Calculated properties

Ba₇PbBe₄Ti₇O₂₆ in Cm was studied in DFT-r2SCAN, where its magnetic moment equals 0.0 μB/atom.

Within DFT-r2SCAN, Pd₇Se₂ in P2₁/c is found to have a magnetic moment of 0.0 μB/atom.

Li₃UO₃N in Immm was studied in DFT-r2SCAN, where its magnetic moment equals 0.0 μB/atom.

Ba₃ZrSnO₆ in R3̄c was studied in DFT-r2SCAN, where its magnetic moment equals 0.0 μB/atom.